Calculated properties

We ran r²SCAN+rVV10 on Cs3Tl3CdBr8 (R-3m) and found that its field gradient Vzz (Cd) is -0.50 ×10²¹ V/m² and its field gradient's asymmetry (Cd) is 0.00.